- triclinic ordered Pb2SnS1.5Se1.5 (#1), Tl atom occupying a Pb lattice site (site 4 of 4), site fraction 1/8: PBEsol lattice constant a 4.168 Å, lattice constant b 7.301 Å, lattice constant c 11.18 Å, mean distance from the doped site to its 6 nearest neighbours 3.051 Å, change in volume per atom -0.434 %
- cubic IrKCs2F6 (#225): r²SCAN lattice constant a 9.100 Å
- tetragonal Sn2NiPd9 (#123), Pb atom occupying a Sn lattice site, site fraction 1/4: PBEsol lattice constant a 3.962 Å, lattice constant c 11.57 Å, mean distance from the doped site to its 12 nearest neighbours 2.826 Å
- tetragonal PdY2Ca (#123): r²SCAN lattice constant a 3.577 Å, lattice constant c 9.264 Å
- tetragonal Ga2Ni3IrMn2 (#115), Au atom occupying a Ni lattice site (site 2 of 3), site fraction 1/12: PBEsol lattice constant a 3.835 Å, lattice constant c 6.757 Å, mean distance from the doped site to its 12 nearest neighbours 2.654 Å, change in volume per atom 2.184 %
- tetragonal NbNaRb2OF5 (#107): r²SCAN lattice constant a 6.130 Å, lattice constant c 8.540 Å
- tetragonal Cu3SbSe4 (#121), Hg atom occupying a Cu lattice site (site 2 of 2), site fraction 1/12: r²SCAN lattice constant a 5.720 Å, lattice constant c 11.38 Å, mean distance from the doped site to its 4 nearest neighbours 2.657 Å, change in volume per atom 2.776 %
- rhombohedral Mg7Ba6 (#166): r²SCAN lattice constant a 6.814 Å, lattice constant c 37.94 Å
- Y5Sc3As8 (R-3m): r²SCAN lattice constant a 8.068 Å, lattice constant c 19.74 Å, density 5.277 g/cm³, mean distance to the nearest neighbour 2.825 Å, mean distance from As to its 6 nearest neighbours 2.852 Å
- zircon-type scandium vanadate, Li atom occupying a vanadium lattice site, site fraction 1/8: HSE06 lattice constant a 6.775 Å, lattice constant c 6.185 Å, mean distance from the doped site to its 4 nearest neighbours 1.879 Å, change in volume per atom 1.410 %
- MgLa4Zn3 (Pmmm), Hf substituting for La (next to 6 La, 2 Mg and 6 Zn), 1 in 16: r²SCAN lattice constant a 3.758 Å, lattice constant b 5.327 Å, lattice constant c 10.68 Å, mean distance from the doped site to its 14 nearest neighbours 3.313 Å, change in volume per atom -2.946 %
- rhombohedral NiBiF6 (#148), Zn atom occupying a Ni lattice site, site fraction 1/4: r²SCAN lattice constant a 5.218 Å, lattice constant c 14.51 Å, mean distance from the doped site to its 6 nearest neighbours 2.011 Å, change in volume per atom -1.578 %
- rhombohedral VCu3S3Se (#160), As atom occupying a S lattice site, site fraction 1/12: r²SCAN lattice constant a 7.755 Å, lattice constant c 9.259 Å, mean distance from the doped site to its 4 nearest neighbours 2.370 Å, change in volume per atom 0.787 %
- monoclinic ZrRb2Cl4Br2 (#12): HSE06 lattice constant a 13.19 Å, lattice constant b 7.432 Å, lattice constant c 7.550 Å, density 3.111 g/cm³, mean distance to the nearest neighbour 2.737 Å, β of the conventional cell 125.6 °
- triclinic MoTi4Zr2N7 (#2): r²SCAN lattice constant a 4.370 Å, lattice constant b 5.354 Å, lattice constant c 6.883 Å
- FeCo2NiB4 (Pm), C substituting for B (site 3 of 4), 1 in 16: r²SCAN lattice constant a 3.879 Å, lattice constant b 3.012 Å, lattice constant c 5.222 Å, mean distance from the doped site to its 9 nearest neighbours 2.028 Å, change in volume per atom -0.074 %
- Ir2Pt (I4/mmm), Ga substituting for Pt, 1 in 9: r²SCAN lattice constant a 2.736 Å, lattice constant c 11.67 Å, mean distance from the doped site to its 12 nearest neighbours 2.740 Å, change in volume per atom -0.286 %
- pyrite-type lead dioxide, Zn atom occupying a Pb lattice site, site fraction 1/8: r²SCAN lattice constant a 5.326 Å, mean distance from the doped site to its 6 nearest neighbours 2.112 Å, change in volume per atom -2.229 %
- monoclinic Zn5CdS3Se3 (#8), B atom occupying a Zn lattice site (site 3 of 5), site fraction 1/15: r²SCAN lattice constant a 14.60 Å, lattice constant b 3.916 Å, lattice constant c 9.433 Å, mean distance from the doped site to its 4 nearest neighbours 2.101 Å, change in volume per atom -1.768 %
- cubic manganese (#217), Cu on a lattice site (site 1 of 4), site fraction 1/29: PBEsol lattice constant a 8.498 Å, mean distance from the doped site to its 16 nearest neighbours 2.644 Å, change in volume per atom 0.418 %
- Fe3Al (Fm-3m), Sb substituting for Al, 1 in 8: r²SCAN lattice constant a 5.810 Å, mean distance from the doped site to its 8 nearest neighbours 2.581 Å, change in volume per atom 1.272 %
- Mn4Co3Ni (I4/mmm): r²SCAN lattice constant a 4.046 Å, lattice constant c 11.45 Å, density 8.069 g/cm³, mean distance to the nearest neighbour 2.473 Å, shortest distance between two atoms 2.467 Å
- Ba2HfTaO6 (Fm-3m), Cs substituting for Ba, 1 in 8: r²SCAN lattice constant a 8.272 Å, mean distance from the doped site to its 12 nearest neighbours 2.999 Å, change in volume per atom 0.187 %
- tetragonal Al4CuTi (#139): r²SCAN lattice constant a 6.362 Å, lattice constant c 5.474 Å